Calculated properties

crystal	space group	theory	result
Yb<sub>2</sub>CuGe<sub>6</sub>	Amm2	DFT (r2SCAN)	Bader volume averaged over Yb sites 15.9 Å^3; Bader volume averaged over Cu sites 14.4 Å^3; Bader volume averaged over Ge sites 21.4 Å^3
AgTaTe<sub>4</sub>	P-1	r2SCAN+rVV10	Bader volume averaged over Ag sites 21.3 Å^3; Bader volume averaged over Ta sites 14.9 Å^3; Bader volume averaged over Te sites 30.7 Å^3
Mg<sub>5</sub>Zn<sub>2</sub>In	I4/mcm	DFT (r2SCAN)	Bader volume averaged over Mg sites 8.5 Å^3; Bader volume averaged over Zn sites 35.3 Å^3; Bader volume averaged over In sites 52.1 Å^3
La<sub>2</sub>Pt<sub>6</sub>P	C2/m	DFT (r2SCAN)	Bader volume averaged over La sites 18.7 Å^3; Bader volume averaged over Pt sites 19.5 Å^3; Bader volume averaged over P sites 13.3 Å^3
PdAu2Ga8	C2/m	DFT (r2SCAN)	Bader volume averaged over Pd sites 19.8 Å^3; Bader volume averaged over Au sites 23.0 Å^3; Bader volume averaged over Ga sites 16.2 Å^3
Co<sub>2</sub>VGe	P6<sub>3</sub>/mmc	DFT (r2SCAN)	Bader volume averaged over Co sites 12.2 Å^3; Bader volume averaged over V sites 10.0 Å^3; Bader volume averaged over Ge sites 14.3 Å^3
BaAl<sub>2</sub>Si<sub>2</sub>	Cmcm	DFT (r2SCAN)	Bader volume averaged over Ba sites 27.3 Å^3; Bader volume averaged over Al sites 15.4 Å^3; Bader volume averaged over Si sites 30.8 Å^3
K<sub>2</sub>ZnSe<sub>2</sub>	Ibam	r2SCAN+rVV10	Bader volume averaged over K sites 22.5 Å^3; Bader volume averaged over Zn sites 13.7 Å^3; Bader volume averaged over Se sites 42.4 Å^3